First-principles data

Within DFT-PBEsol, Sc4BSb2 (No. 139) (-1% isotropic strain within the (100) plane) is found to have a N(E) within ~0.2 eV of E_F of 0.671 states/eV per atom, an E(ε) − E(0) of 2.851 meV per atom and a mean biaxial stress (tension positive) of -2.154 GPa. Within PET-OMat-S (machine-learned potential), FeCoNi3 (No. 160) (remark: without LO-TO splitting) is found to have a highest optical phonon frequency at Γ of 290 cm⁻¹. Within GFN1-xTB (tight binding), ordered AlP0.25As0.75 (No. 38) is found to have a bulk modulus B_0 of 68 GPa. Mg4RuAg3 (No. 123) was studied in revTPSS, where its E_f equals -0.08 eV/atom. Y2Mn2Ga2B (No. 12) (under biaxial strain of +1% in the (100) plane, other dimensions fixed) was studied in r2SCAN+SOC, where its N(E) within ~0.2 eV of E_F equals 0.600 states/eV per atom. MgBi2O6 (No. 12) was studied in DFT (LDA) (remark: doubtful: the average over energy may be far from the value at the Fermi level itself, and can even change the other way), where its N(E) within ~0.2 eV of E_F equals 0.333 states/eV per atom. Within N12, SrCa2MoN4 (Pmn21) (at 4 GPa) (remark: doubtful) is found to have an effective mass of electrons of 1.90 m₀. Y3ScGa4O12 (No. 6) (fixed Y3ScAl4O12 cell) was studied in hybrid DFT (HSE06), where its calculated smallest valence-to-conduction band gap at the same k-point equals 6.825 eV, its G_Hill equals 112.6 GPa, its VRH-averaged elastic modulus E equals 297.6 GPa, its ν_H equals 0.322, its longitudinal acoustic velocity (polycrystalline average) equals 8.100 km/s and its transverse elastic wave velocity in the polycrystal equals 4.148 km/s. Within hybrid DFT (HSE06), ordered Ga0.375Al0.625P0.875As0.125 (No. 160) (-1.5% isotropic strain within the (0001) plane) is found to have a strain perpendicular to the (0001) plane of 0.740 %. When CdGeAs2 (I-42d) is measured, the formation enthalpy is -64.8 kJ/mol. Within SG4, CdGeAs2 (No. 38) (remark: doubtful: it includes the strain energy of another functional's geometry) is found to have an E_f of 0.08 eV/atom. Ba2Pt2Pd2Sb3 (I-4m2) was studied in hybrid DFT (HSE06), where its E_f equals -0.94 eV/atom. Y2CoIr2Pd (No. 12) was studied in hybrid DFT (HSE06) (remark: not the ground state), where its E_f equals -0.81 eV/atom. V3Hf2Ta3C8 (P2/m) was studied in MACE-MPA-0 (machine-learned potential), where its softest optical mode frequency at q = 0 (negative if unstable) equals 93.59 cm⁻¹. Within DFT-PBEsol, LiLa2FeO6 (No. 148) (-1% isotropic strain within the (11-20) plane) (remark: not the ground state; doubtful) is found to have an effective mass of electrons of 1.11 m₀. Within DFT-PBEsol, Al5N2P2Bi (No. 119) is found to have an E_f of -0.49 eV/atom. Mn2NiSi (No. 139) was studied in MGGAC (remark: doubtful), where its N(E) within ~0.2 eV of E_F equals 0.454 states/eV per atom, its near-E_F spin polarization equals 40.77 % and its largest single-site spin moment (m_max) equals 3.442 μB. ordered Cd0.125Zn0.875S0.875Se0.125 (No. 156) was studied in PBEsol+D3(BJ), where its calculated band gap E_g equals 0.81 eV. Within WC, Hf8Cr (No. 139) (remark: doubtful: it includes the strain energy of another functional's geometry) is found to have an E_f of 0.19 eV/atom. Within WC, WMo2Ru3 (No. 187) is found to have a N(E) within ~0.2 eV of E_F of 0.894 states/eV per atom. Within hybrid DFT (HSE06), BaAg2SnTeS2Se (No. 1) is found to have a calculated smallest valence-to-conduction band gap at the same k-point of 1.454 eV. Within DFT-PBEsol, Pb4ZnS5 (I4) is found to have an effective mass of electrons of 0.24 m₀. MgAlInGeO6 (No. 146) was studied in DFT (r2SCAN) (remark: doubtful), where its m_h* (harmonic average over directions) equals 1.903 m₀. Ag2TiS2Te (No. 36) was studied in DFT (r2SCAN), where its E_f equals -0.61 eV/atom. C7H7NO3Se (No. 2) was studied in rVV10 (remark: without LO-TO splitting), where its highest optical phonon frequency at Γ equals 3144 cm⁻¹. Within DFT-PBEsol, SrCaPtCuAl4 (No. 5) (C2 configuration) is found to have an E_f of -0.56 eV/atom. NbV5 (No. 65) was studied in MACE-MPA-0 (machine-learned potential), where its bulk modulus B_0 equals 164 GPa. Within hybrid DFT (HSE06), Sc5AgS8 (No. 216) is found to have an E_f of -1.91 eV/atom. Within DFT (r2SCAN), Ti3Fe4Ga (P4/mmm) (+4.5% biaxial strain in the (001) plane, other dimensions held) is found to have an E(ε) − E(0) of 67.95 meV per atom and a mean biaxial stress (tension positive) of 18.22 GPa. I3F (No. 36) was studied in rev-vdW-DF2, where its calculated band gap E_g equals 0.79 eV. Within r2SCAN+D3(BJ)-ATM, C14H22CuN4 (No. 2) (pressure: 0.5 GPa) (remark: doubtful: the cell isn't fully relaxed) is found to have an effective mass of electrons of 4.77 m₀. K2SBr3F3 (No. 42) was studied in DFT-PBEsol, where its E_f equals -1.52 eV/atom. FeWO4Cl (No. 59) (90° magnetic spiral) was studied in DFT (LDA), where its largest single-site spin moment (m_max) equals 3.857 μB and its energy referenced to the calculation started from parallel spins equals -30.10 meV per Fe atom.